Simulation summary

We ran DFT-r2SCAN on the (100) surface of SrCuZnGe2 (space group P4/nmm) (4.3 Å film) and found that its calculated band gap is 0.00 eV.
When a neutral vacancy on the Cl sublattice (V(Cl)) (4-fold site) in a sheet of LiZnCl3 (40 atoms per supercell, pure elements as reference) is calculated with DFT-PBEsol, the formation energy is 3.75 eV.
When TiSnSi2O8 (space group Pmmm) is calculated with LDA+U, the mean electron effective mass is 0.89 electron masses.
We ran DFT-HSE06 on a neutral Sr antisite on the Pt site (Sr(Pt)) in BaSrPtZn (space group R3m) (28 atoms per supercell, pure elements as reference) (remark: doubtful: it includes the strain energy of another functional's geometry) and found that its formation energy is 4.37 eV.
When Nb12Al5SiC6 (space group P-62m) is calculated with DFT-r2SCAN, the volume is 14.4 Å³ per atom.
We ran rSCAN on substitutional Mo on the Pd site (Mo(Pd)) (site 2 of 2) in Pd2Al (space group Pnma) (12.5% Mo substitution) and found that its density of states within about 0.4 eV of the Fermi level is 0.526 states/eV per atom.
We ran DFT-PBEsol on a neutral vacancy on the Mg sublattice (V(Mg)) in Mg2Sc3Hf (space group P4/mmm) (24 atoms per supercell, pure elements as reference) and found that its formation energy is 1.80 eV.
We ran DFT-PBEsol on Sc2Ni2BiSb (space group R3m) and found that its calculated widest gap near the Fermi level is 0.200 eV and its calculated gap between filled and empty levels is 0.200 eV.
When NiRh7Pd2 (space group C2) is calculated with HSEsol (remark: doubtful), the volume is 13.7 Å³ per atom.
We ran HSE06+D3 on a sheet of Zr2SSe3 (space group Pmn21) (4 layers thick) (remark: doubtful) and found that its electron affinity is 5.04 eV.
When SrGa2Al (space group Pnma) is calculated with DFT-PBEsol, the density of states within about 0.4 eV of the Fermi level is 0.330 states/eV per atom, the shear modulus (Hill average) is 39.40 GPa, the Young's modulus (Hill average) is 95.41 GPa, the Poisson's ratio (Hill average) is 0.211, the longitudinal speed of sound in a polycrystal is 4.768 km/s and the transverse speed of sound in a polycrystal is 2.886 km/s.
We ran DFT-HSE06 on a neutral vacancy on the Cu sublattice (V(Cu)) (next to 8 Pt and 4 Ru) in RuPt4Cu2Al (space group P4/mmm) (supercell size: 32 atoms) and found that its density of states within about 0.4 eV of the Fermi level is 0.551 states/eV per atom.
When a neutral vacancy on the Zr sublattice (V(Zr)) in CuMnZrS4 (space group Imma) (28 atoms per supercell, pure elements as reference) is calculated with DFT-r2SCAN, the formation energy is 7.39 eV.
When Si substituting for O (next to 4 La) in La2Zr2O7 (space group Fd-3m) (1 in 28) is calculated with DFT-r2SCAN, the change in volume per atom is 4.370 %.
When the (11-20) surface of NiCuAl3 (space group R3m) (film 6.9 angstroms in thickness) is calculated with DFT-r2SCAN (remark: doubtful), the density of states within about 0.2 eV of the Fermi level is 0.444 states/eV per atom.
We ran DFT-r2SCAN on substitutional Sn on the Si site (Sn(Si)) (site 3 of 5) in Ge2Si5C5 (space group P3m1) (site fraction 1/20) and found that its substitution energy is 0.86 eV.
We ran DFT-r2SCAN on substitutional In on the Si site (In(Si)) in LaZnSi (space group P63/mmc) (site fraction 1/12) and found that its lattice constant a is 4.243 Å, its lattice constant c is 17.67 Å, its mean distance from the doped site to its 3 nearest neighbours is 2.568 Å and its change in volume per atom is 1.548 %.
When BaCa2Mg (space group P4/mmm) is calculated with DFT-r2SCAN, the volume is 42.5 Å³ per atom.
We ran DFT-PBEsol on SrCa2PSb (space group P4mm) and found that its calculated band gap is 1.42 eV.
We ran DFT-r2SCAN on Ca3Ni2O6 (space group I4/mmm) and found that its volume is 11.7 Å³ per atom.
We ran DFT-HSE06 on TiNb3Ni4 (space group I4mm) and found that its formation energy is -0.21 eV per atom.
When the (0 0 1) surface of YAgS2 (space group C2/m) (film 12.2 angstroms in thickness) is calculated with HISS+SOC, the electron affinity is 4.12 eV.
We ran DFT-HSE06 on the (0 0 1) surface of naquite (iron monosilicide) (film 6.6 angstroms in thickness) and found that its largest spin moment on one atom is 2.728 μB.
When a sheet of silicon phosphide (space group R3m) (1-layer) is calculated with rVV10, the mean electron effective mass is 0.26 electron masses.
We ran DFT-PBEsol on the (1 1 0) surface of TiMnFeCo (space group F-43m) (film 6.1 angstroms in thickness) (remark: doubtful) and found that its net magnetic moment is 0.73 μB per atom.
When the (1 0 0) surface of RhNiP (space group P4/nmm) (film 6.9 angstroms in thickness) is calculated with DFT-r2SCAN, the calculated band gap is 0.00 eV.
When Zr2MoB6 (space group P6/mmm) is calculated with DFT-PBEsol, the elastic constant C33 is 351.8 GPa, the elastic constant C44 is 225.6 GPa, the Poisson's ratio (Hill average) is 0.208, the longitudinal speed of sound in a polycrystal is 8.915 km/s, the transverse speed of sound in a polycrystal is 5.412 km/s and the elastic Debye temperature is 839.2 K.
When substitutional In on the Ge site (In(Ge)) in potassium germyl (space group P21/m) (site fraction 1/6) is calculated with HSE03, the calculated gap between filled and empty levels is 0.992 eV, the net spin moment of the cell is 1 μB and the largest spin moment on one atom is 0.038 μB.
When the (0 0 1) surface of Zr4N5 (space group C2/m) (film 6.8 angstroms in thickness) is calculated with DFT-PBEsol, the surface energy is 1.38 J/m².
When the (0 1 0) surface of TiV2WN2 (space group Imm2) (film 8.4 angstroms in thickness) is calculated with r2SCAN+SOC (remark: doubtful: it includes the strain energy of another functional's geometry), the surface energy is 2.11 J/m².
When Ag2Al (space group Cm) is calculated with mBEEF, the density of states within about 0.2 eV of the Fermi level is 0.248 states/eV per atom.
When substitutional Ni on the Cu site (Ni(Cu)) in Ti2CuH2 (space group I4/mmm) (site fraction 1/5) is calculated with DFT-r2SCAN, the density of states within about 0.4 eV of the Fermi level is 0.718 states/eV per atom.